{"compound": "fluorine-on-oxygen substitutional defect in InGaZnO4 (amorphous, low density, 4.75 g/cm³)", "system": "averaged over sites", "method": "HSE06 (relaxed in HSE06)", "remark": "a learned potential made the glass; not checked against measurements", "energy of the oxygen vacancy filling reaction with half a molecule of F2 (defect charge 0 unfilled and +1 filled, Fermi level at the conduction band minimum, negative if favoured) [eV]": -4.03}
{"compound": "substitutional F on the O site in amorphous Ga-Zn-O (Ga:Zn = 1:2)", "system": "parent site O, CN = 4: Ga (1.92 Å), Zn (1.96, 1.99, 2.09 Å)", "method": "DD-PBE0", "remark": "a learned potential made the glass; not checked against measurements; one site in one model; includes a lasting rearrangement of the glass", "energy of the oxygen vacancy filling reaction with half a molecule of F2 (defect charge 0 unfilled and +1 filled, Fermi level at the conduction band minimum, negative if favoured) [eV]": -3.25, "energy of the oxygen vacancy filling reaction with half a molecule of F2 (defect charge +2 unfilled and +1 filled, Fermi level at the conduction band minimum, negative if favoured) [eV]": -5.00}
{"compound": "F on O's site in amorphous In-Ga-Zn oxide (In:Ga:Zn = 5:1:6)", "system": "at an O site originally bonded to Zn at 1.91 Å, Zn at 1.93 Å, Zn at 1.94 Å, Zn at 1.98 Å", "method": "hybrid DFT (HSE06)", "remark": "a learned potential made the glass; not checked against measurements; one site in one model", "energy of the oxygen vacancy filling reaction with half a molecule of F2 (defect charge 0 unfilled and +1 filled, Fermi level at the conduction band minimum, negative if favoured) [eV]": -4.39, "energy of the oxygen vacancy filling reaction with half a molecule of F2 (defect charge +2 unfilled and +1 filled, Fermi level at the conduction band minimum, negative if favoured) [eV]": -4.57}
{"compound": "F on O's site in amorphous In-Zn oxide (In:Zn = 2:1)", "system": "at an O site originally bonded to In at 2.10 Å, In at 2.18 Å, In at 2.26 Å, In at 2.26 Å", "method": "HSE06 (relaxed in HSE06)", "remark": "a learned potential made the glass; not checked against measurements; one site in one model", "energy of the oxygen vacancy filling reaction with half a molecule of F2 (defect charge 0 unfilled and +1 filled, Fermi level at the conduction band minimum, negative if favoured) [eV]": -4.79, "energy of the oxygen vacancy filling reaction with half a molecule of F2 (defect charge +2 unfilled and +1 filled, Fermi level at the conduction band minimum, negative if favoured) [eV]": -4.10}
{"compound": "substitutional nitrogen impurity (N_O) in amorphous In-Ga-Zn-O of composition In:Ga:Zn = 4:2:3", "system": "averaged over sites", "method": "HISS", "remark": "a learned potential made the glass; not checked against measurements, and a related check on crystals missed", "energy of the oxygen vacancy filling reaction with half a molecule of N2 (defect charge 0 unfilled and -1 filled, Fermi level at the conduction band minimum, negative if favoured) [eV]": -0.13}
{"compound": "Cl on O's site in amorphous In-Ga-Zn oxide (In:Ga:Zn = 1:1:4)", "system": "at an O site originally bonded to Ga at 1.84 Å, Zn at 1.99 Å, In at 2.18 Å, Zn at 2.25 Å", "method": "hybrid DFT (HSE06)", "remark": "a learned potential made the glass; not checked against measurements; one site in one model", "energy of the oxygen vacancy filling reaction with half a molecule of Cl2 (defect charge 0 unfilled and +1 filled, Fermi level at the conduction band minimum, negative if favoured) [eV]": -1.79, "energy of the oxygen vacancy filling reaction with half a molecule of Cl2 (defect charge +2 unfilled and +1 filled, Fermi level at the conduction band minimum, negative if favoured) [eV]": -2.21}
{"compound": "substitutional F on the O site in amorphous In-Zn-O (In:Zn = 1:1)", "system": "O site with d(O–Zn) = 1.96 Å and d(O–In) = 2.02, 2.14 Å in the defect-free cell", "method": "DD-PBE0", "remark": "a learned potential made the glass; not checked against measurements; one site in one model", "energy of the oxygen vacancy filling reaction with half a molecule of F2 (defect charge 0 unfilled and +1 filled, Fermi level at the conduction band minimum, negative if favoured) [eV]": -4.21, "energy of the oxygen vacancy filling reaction with half a molecule of F2 (defect charge +2 unfilled and +1 filled, Fermi level at the conduction band minimum, negative if favoured) [eV]": -4.58}
{"compound": "substitutional fluorine impurity (F_O) in amorphous In-Ga-Zn-O of composition In:Ga:Zn = 3:1:2", "system": "at an O site with original Zn–O bonds of 1.96 and 2.05 Å and In–O bonds of 2.11 and 2.31 Å", "method": "hybrid DFT (HSE06)", "remark": "a learned potential made the glass; not checked against measurements; one site in one model", "energy of the oxygen vacancy filling reaction with half a molecule of F2 (defect charge 0 unfilled and +1 filled, Fermi level at the conduction band minimum, negative if favoured) [eV]": -4.79, "energy of the oxygen vacancy filling reaction with half a molecule of F2 (defect charge +2 unfilled and +1 filled, Fermi level at the conduction band minimum, negative if favoured) [eV]": -4.20}
{"compound": "substitutional F on the O site in amorphous In-Ga-O (In:Ga = 1:2)", "system": "at an O site with original Ga–O bonds of 1.89 and 2.10 Å and In–O bonds of 2.21 and 2.24 Å", "method": "DD-PBE0", "remark": "a learned potential made the glass; not checked against measurements; one site in one model", "energy of the oxygen vacancy filling reaction with half a molecule of F2 (defect charge 0 unfilled and +1 filled, Fermi level at the conduction band minimum, negative if favoured) [eV]": -4.32, "energy of the oxygen vacancy filling reaction with half a molecule of F2 (defect charge +2 unfilled and +1 filled, Fermi level at the conduction band minimum, negative if favoured) [eV]": -4.85}
{"compound": "substitutional F on the O site in amorphous In-Zn-O (In:Zn = 1:5)", "system": "at the oxygen site with four zinc nearest neighbours at 1.96, 1.99, 2.01 and 2.09 Å prior to defect formation", "method": "DD-PBE0", "remark": "a learned potential made the glass; not checked against measurements; one site in one model", "energy of the oxygen vacancy filling reaction with half a molecule of F2 (defect charge 0 unfilled and +1 filled, Fermi level at the conduction band minimum, negative if favoured) [eV]": -4.14, "energy of the oxygen vacancy filling reaction with half a molecule of F2 (defect charge +2 unfilled and +1 filled, Fermi level at the conduction band minimum, negative if favoured) [eV]": -4.18}
{"compound": "F on O's site in amorphous In-Zn oxide (In:Zn = 5:1)", "system": "at an O site originally bonded to Zn at 2.07 Å, In at 2.16 Å, In at 2.19 Å, In at 2.33 Å", "method": "HISS", "remark": "a learned potential made the glass; not checked against measurements; one site in one model", "energy of the oxygen vacancy filling reaction with half a molecule of F2 (defect charge 0 unfilled and +1 filled, Fermi level at the conduction band minimum, negative if favoured) [eV]": -5.38, "energy of the oxygen vacancy filling reaction with half a molecule of F2 (defect charge +2 unfilled and +1 filled, Fermi level at the conduction band minimum, negative if favoured) [eV]": -4.00}
{"compound": "substitutional fluorine impurity (F_O) in amorphous In-Ga-Zn-O of composition In:Ga:Zn = 2:1:2", "system": "averaged over sites", "method": "DFT (r2SCAN)", "remark": "a learned potential made the glass; not checked against measurements", "energy of the oxygen vacancy filling reaction with half a molecule of F2 (defect charge +2 unfilled and +1 filled, Fermi level at the conduction band minimum, negative if favoured) [eV]": -4.42}
{"compound": "substitutional nitrogen impurity (N_O) in amorphous In-Ga-Zn-O of composition In:Ga:Zn = 2:3:1", "system": "O site, first coordination shell in the undefected structure: 2 Ga (1.85, 2.02 Å) + 1 In (2.09 Å)", "method": "DFT (r2SCAN)", "remark": "a learned potential made the glass; not checked against measurements, and a related check on crystals missed; one site in one model; includes a lasting rearrangement of the glass", "energy of the oxygen vacancy filling reaction with half a molecule of N2 (defect charge 0 unfilled and -1 filled, Fermi level at the conduction band minimum, negative if favoured) [eV]": 1.02, "energy of the oxygen vacancy filling reaction with half a molecule of N2 (defect charge +2 unfilled and -1 filled, Fermi level at the conduction band minimum, negative if favoured) [eV]": 1.74}
{"compound": "F on O's site in amorphous In-Ga-Zn oxide (In:Ga:Zn = 4:1:1)", "system": "at an O site originally bonded to Zn at 2.02 Å, In at 2.16 Å, In at 2.16 Å, In at 2.39 Å", "method": "HISS", "remark": "a learned potential made the glass; not checked against measurements; one site in one model", "energy of the oxygen vacancy filling reaction with half a molecule of F2 (defect charge 0 unfilled and +1 filled, Fermi level at the conduction band minimum, negative if favoured) [eV]": -4.93, "energy of the oxygen vacancy filling reaction with half a molecule of F2 (defect charge +2 unfilled and +1 filled, Fermi level at the conduction band minimum, negative if favoured) [eV]": -4.97}
{"compound": "substitutional fluorine impurity (F_O) in amorphous In-Ga-Zn-O of composition In:Ga:Zn = 1:1:2", "system": "first coordination shell of the O site before defect formation: Ga 1.92 Å, Zn 1.94 Å, Zn 2.03 Å, In 2.20 Å", "method": "hybrid DFT (HSE06)", "remark": "a learned potential made the glass; not checked against measurements; one site in one model", "energy of the oxygen vacancy filling reaction with half a molecule of F2 (defect charge 0 unfilled and +1 filled, Fermi level at the conduction band minimum, negative if favoured) [eV]": -4.45, "energy of the oxygen vacancy filling reaction with half a molecule of F2 (defect charge +2 unfilled and +1 filled, Fermi level at the conduction band minimum, negative if favoured) [eV]": -4.44}
{"compound": "substitutional Cl on the O site in amorphous Ga-Zn-O (Ga:Zn = 2:1)", "system": "at an O site with original Ga–O bonds of 1.85 and 2.03 Å and Zn–O bonds of 2.12 and 2.15 Å", "method": "DFT (r2SCAN)", "remark": "a learned potential made the glass; not checked against measurements; one site in one model", "energy of the oxygen vacancy filling reaction with half a molecule of Cl2 (defect charge 0 unfilled and +1 filled, Fermi level at the conduction band minimum, negative if favoured) [eV]": -2.28, "energy of the oxygen vacancy filling reaction with half a molecule of Cl2 (defect charge +2 unfilled and +1 filled, Fermi level at the conduction band minimum, negative if favoured) [eV]": -2.49}
{"compound": "F on O's site in amorphous In-Ga oxide (In:Ga = 1:1)", "system": "at an O site originally bonded to Ga at 1.84 Å, Ga at 1.85 Å, In at 2.18 Å", "method": "DD-PBE0", "remark": "a learned potential made the glass; not checked against measurements; one site in one model", "energy of the oxygen vacancy filling reaction with half a molecule of F2 (defect charge 0 unfilled and +1 filled, Fermi level at the conduction band minimum, negative if favoured) [eV]": -3.72, "energy of the oxygen vacancy filling reaction with half a molecule of F2 (defect charge +2 unfilled and +1 filled, Fermi level at the conduction band minimum, negative if favoured) [eV]": -5.23}
{"compound": "F on O's site in amorphous In-Ga oxide (In:Ga = 3:1)", "system": "at an O site originally bonded to Ga at 1.81 Å, Ga at 1.99 Å, In at 2.10 Å", "method": "DFT (r2SCAN)", "remark": "a learned potential made the glass; not checked against measurements; one site in one model", "energy of the oxygen vacancy filling reaction with half a molecule of F2 (defect charge 0 unfilled and +1 filled, Fermi level at the conduction band minimum, negative if favoured) [eV]": -4.72, "energy of the oxygen vacancy filling reaction with half a molecule of F2 (defect charge +2 unfilled and +1 filled, Fermi level at the conduction band minimum, negative if favoured) [eV]": -4.04}
{"compound": "N on O's site in amorphous In-Ga-Zn oxide (In:Ga:Zn = 10:1:1)", "system": "at an O site originally bonded to In at 2.01 Å, In at 2.12 Å, In at 2.14 Å", "method": "DFT (r2SCAN)", "remark": "a learned potential made the glass; not checked against measurements, and a related check on crystals missed; one site in one model", "energy of the oxygen vacancy filling reaction with half a molecule of N2 (defect charge 0 unfilled and -1 filled, Fermi level at the conduction band minimum, negative if favoured) [eV]": 1.86, "energy of the oxygen vacancy filling reaction with half a molecule of N2 (defect charge +2 unfilled and -1 filled, Fermi level at the conduction band minimum, negative if favoured) [eV]": 1.98}
{"compound": "amorphous In2O3 with one O atom replaced by F", "system": "at the oxygen site with four indium nearest neighbours at 2.12, 2.13, 2.26 and 2.36 Å prior to defect formation", "method": "DD-PBE0", "remark": "a learned potential made the glass; not checked against measurements; one site in one model", "energy of the oxygen vacancy filling reaction with half a molecule of F2 (defect charge 0 unfilled and +1 filled, Fermi level at the conduction band minimum, negative if favoured) [eV]": -4.40, "energy of the oxygen vacancy filling reaction with half a molecule of F2 (defect charge +2 unfilled and +1 filled, Fermi level at the conduction band minimum, negative if favoured) [eV]": -4.49}
{"compound": "substitutional F on the O site in amorphous Ga-Zn-O (Ga:Zn = 1:1)", "system": "parent site O, CN = 4: Ga (1.91 Å), Zn (1.98, 2.00, 2.02 Å)", "method": "hybrid DFT (HSE06)", "remark": "a learned potential made the glass; not checked against measurements; one site in one model", "energy of the oxygen vacancy filling reaction with half a molecule of F2 (defect charge 0 unfilled and +1 filled, Fermi level at the conduction band minimum, negative if favoured) [eV]": -4.71, "energy of the oxygen vacancy filling reaction with half a molecule of F2 (defect charge +2 unfilled and +1 filled, Fermi level at the conduction band minimum, negative if favoured) [eV]": -4.04}
{"compound": "substitutional N on the O site in amorphous Ga-Zn-O (Ga:Zn = 1:5)", "system": "O site, first coordination shell in the undefected structure: 2 Ga (1.80, 1.82 Å) + 1 Zn (1.96 Å)", "method": "HSE06 (relaxed in HSE06)", "remark": "a learned potential made the glass; not checked against measurements, and a related check on crystals missed; one site in one model", "energy of the oxygen vacancy filling reaction with half a molecule of N2 (defect charge 0 unfilled and -1 filled, Fermi level at the conduction band minimum, negative if favoured) [eV]": 0.37, "energy of the oxygen vacancy filling reaction with half a molecule of N2 (defect charge +2 unfilled and -1 filled, Fermi level at the conduction band minimum, negative if favoured) [eV]": -1.30}